DFT results

We ran HSE06 on a Cu_i center in alpha-quartz SiO2 in P3_221, no. 154 (most stable geometry for each charge state) (remark: the supercell may bias an open shell's anisotropy; not checked against measurements) and found that its gradient of formation energy against tensile biaxial strain, (001) plane, charge +2, p-type limit (EF at VBM) is -19 meV/%, its strain sensitivity of the defect formation energy under [100] uniaxial tensile stress, signed minimum over orientations (q = +2, Fermi level at VBM) is -27 meV/% and its upper limit over orientations of the formation energy vs. tensile strain slope, uniaxial stress along [100], charge +2, Fermi energy at the valence band edge is 18 meV/%. When a Co_i center in α-Al2O3 (most stable geometry for each charge state) is calculated with DD-r2SCAN (remark: the supercell may bias an open shell's anisotropy; not checked against measurements), the gradient of formation energy against tensile biaxial strain, (001) plane, charge +2, p-type limit (EF at VBM) is 1 meV/% and the strain derivative of the defect formation energy under uniaxial tension along [100], charge state +2, Fermi level at the VBM is 0 meV/%. When a W_Ga center in monoclinic Ga2O3 (most stable geometry for each charge state) is calculated with r2SCAN (remark: the supercell may bias an open shell's anisotropy; not checked against measurements), the gradient of formation energy against tensile biaxial strain, (001) plane, charge +1, p-type limit (EF at VBM) is -94 meV/% and the strain derivative of the defect formation energy under uniaxial tension along [100], charge state +1, Fermi level at the VBM is -3 meV/%. When a C_O center in hexagonal La2O3 in P-3m1, no. 164 (most stable geometry for each charge state) is calculated with r2SCAN (remark: the supercell may bias an open shell's anisotropy; not checked against measurements), the biaxial strain coefficient of the formation energy, (001) plane, tensile strain positive, charge state q = 0 is -47 meV/%, the strain derivative of the defect formation energy for uniaxial stress along [100] (tensile strain positive), charge state 0, minimum over defect orientations is -15 meV/% and the strain derivative of the defect formation energy for uniaxial stress along [100] (tensile strain positive), charge state 0, maximum over defect orientations is 2 meV/%. We ran HSE06 on a Ga_Ge center in rutile GeO2 in P4_2/mnm, no. 136 (most stable geometry for each charge state) (remark: the supercell may bias an open shell's anisotropy; not checked against measurements) and found that its biaxial strain coefficient of the formation energy, (001) plane, tensile strain positive, charge state q = 0 is -72 meV/% and its strain coefficient of the formation energy for uniaxial stress along [100], tension positive, charge state q = 0 is -20 meV/%. When an Al_Sc center in bixbyite Sc2O3 (most stable geometry for each charge state) is calculated with r2SCAN (remark: the supercell may bias an open shell's anisotropy; not checked against measurements), the (dE_f/dε_∥)_min over orientations, (001) biaxial strain, tension positive, q = +1, EF = E_VBM is 47 meV/%, the maximum dE_f/dε over defect orientations for biaxial tensile strain in the (001) plane, q = +1, EF at the VBM is 109 meV/%, the strain sensitivity of the defect formation energy under [110] uniaxial tensile stress, signed minimum over orientations (q = +1, Fermi level at VBM) is 6 meV/% and the upper limit over orientations of the formation energy vs. tensile strain slope, uniaxial stress along [110], charge +1, Fermi energy at the valence band edge is 47 meV/%. When a Mo_In center in cubic In2O3 (most stable geometry for each charge state) is calculated with r2SCAN (remark: the supercell may bias an open shell's anisotropy; not checked against measurements), the (dE_f/dε_∥)_min over orientations, (001) biaxial strain, tension positive, q = +2, EF = E_VBM is -2 meV/%, the maximum dE_f/dε over defect orientations for biaxial tensile strain in the (001) plane, q = +2, EF at the VBM is 32 meV/%, the strain sensitivity of the defect formation energy under [110] uniaxial tensile stress, signed minimum over orientations (q = +2, Fermi level at VBM) is -17 meV/% and the upper limit over orientations of the formation energy vs. tensile strain slope, uniaxial stress along [110], charge +2, Fermi energy at the valence band edge is 16 meV/%. When the F_O–C_O center in monoclinic HfO2 (most stable geometry for each charge state) is calculated with r2SCAN (remark: the supercell may bias an open shell's anisotropy; not checked against measurements), the gradient of formation energy against tensile biaxial strain, (001) plane, charge +2, p-type limit (EF at VBM) is -69 meV/% and the strain derivative of the defect formation energy under uniaxial tension along [100], charge state +2, Fermi level at the VBM is 18 meV/%. We ran r2SCAN on a Re_Zr center in monoclinic ZrO2 (most stable geometry for each charge state) (remark: the supercell may bias an open shell's anisotropy; not checked against measurements) and found that its gradient of formation energy against tensile biaxial strain, (001) plane, charge +2, p-type limit (EF at VBM) is 151 meV/% and its strain derivative of the defect formation energy under uniaxial tension along [100], charge state +2, Fermi level at the VBM is 98 meV/%. We ran HSEsol on the V_Mg–Li_Mg center in MgO in Fm-3m, no. 225 (most stable geometry for each charge state) (remark: the pair may not be bound; the supercell may bias an open shell's anisotropy; not checked against measurements) and found that its (dE_f/dε_∥)_min over orientations, (001) biaxial strain, tension positive, q = -2, EF = E_VBM is -79 meV/%, its maximum dE_f/dε over defect orientations for biaxial tensile strain in the (001) plane, q = -2, EF at the VBM is -54 meV/%, its strain sensitivity of the defect formation energy under [110] uniaxial tensile stress, signed minimum over orientations (q = -2, Fermi level at VBM) is -47 meV/% and its upper limit over orientations of the formation energy vs. tensile strain slope, uniaxial stress along [110], charge -2, Fermi energy at the valence band edge is -6 meV/%. We ran HSE06 on the V_O–Al_Ti center in anatase (TiO2) (most stable geometry for each charge state) (remark: the supercell may bias an open shell's anisotropy; not checked against measurements) and found that its gradient of formation energy against tensile biaxial strain, (001) plane, charge +2, p-type limit (EF at VBM) is -27 meV/%, its strain sensitivity of the defect formation energy under [100] uniaxial tensile stress, signed minimum over orientations (q = +2, Fermi level at VBM) is -85 meV/% and its upper limit over orientations of the formation energy vs. tensile strain slope, uniaxial stress along [100], charge +2, Fermi energy at the valence band edge is 64 meV/%. When a Cr_Si center in beta-Si3N4 in P6_3/m, no. 176 (most stable geometry for each charge state) is calculated with HSE06 (remark: the supercell may bias an open shell's anisotropy; not checked against measurements), the gradient of formation energy against tensile biaxial strain, (001) plane, charge -2, p-type limit (EF at VBM) is -253 meV/%, the strain sensitivity of the defect formation energy under [100] uniaxial tensile stress, signed minimum over orientations (q = -2, Fermi level at VBM) is -105 meV/% and the upper limit over orientations of the formation energy vs. tensile strain slope, uniaxial stress along [100], charge -2, Fermi energy at the valence band edge is -11 meV/%. When a V_O center in sinoite (Si2N2O) (most stable geometry for each charge state) is calculated with HSE06 (remark: the supercell may bias an open shell's anisotropy; not checked against measurements), the gradient of formation energy against tensile biaxial strain, (001) plane, charge -1, p-type limit (EF at VBM) is 174 meV/% and the strain derivative of the defect formation energy under uniaxial tension along [100], charge state -1, Fermi level at the VBM is 134 meV/%. When F on O's site next to N on O's site in rutile SnO2 in P42/mnm (in its lowest form at each charge) is calculated with DD-r2SCAN (remark: the supercell may bias an open shell's anisotropy; not checked against measurements), the gradient of formation energy against tensile biaxial strain, (001) plane, charge +1, p-type limit (EF at VBM) is -41 meV/% and the strain derivative of the defect formation energy under uniaxial tension along [100], charge state +1, Fermi level at the VBM is -8 meV/%. When a V_Ga center in InGaZnO4 in P2/m, no. 10 (chemically ordered cations, lowest-energy relaxed structure in each charge state) is calculated with HSE06 (remark: not checked against measurements), the gradient of formation energy against tensile biaxial strain, (001) plane, charge -3, p-type limit (EF at VBM) is -263 meV/% and the strain derivative of the defect formation energy under uniaxial tension along [100], charge state -3, Fermi level at the VBM is -44 meV/%. We ran HSE06 on a vacancy of O next to interstitial H in HfZrO4 in Pc (an ordered alloy, in its lowest form at each charge) (remark: the supercell may bias an open shell's anisotropy; not checked against measurements) and found that its gradient of formation energy against tensile biaxial strain, (001) plane, charge -2, p-type limit (EF at VBM) is 70 meV/% and its strain derivative of the defect formation energy under uniaxial tension along [100], charge state -2, Fermi level at the VBM is 53 meV/%.